Computed values

H diffusion along the Σ13 (31-40)[0001] symmetric tilt grain boundary in hcp Ru by r²SCAN (remark: this method missed its lab check) → relative energy of substitutional H, referenced to the most stable H state there 1.07 eV, ΔE(H_i) relative to the most stable H state there 0.00 eV
H diffusion along the coincidence interface of Ru(0001) with β-Si3N4(0001), surface cell ratio 25:3, misorientation 30°, ε1 = 2.6% and ε2 = 2.6% in Si3N4 by PBEsol (remark: the same calculation in r2SCAN missed its lab check; an idealized interface) → relative energy of substitutional H, referenced to the most stable H state there 1.37 eV, ΔE(H_i) relative to the most stable H state there 0.00 eV